First-principles data

crystal  space group  method  X-ray linear dichroism (XLD) at the fluorine K edge [Mb]  BSE depth of the lowest-energy F K-edge XAS peak below the CBM [eV]
monoclinic B2F4 (diboron tetrafluoride)  P21/c, #14  BSE on r2SCAN  1.76  5.2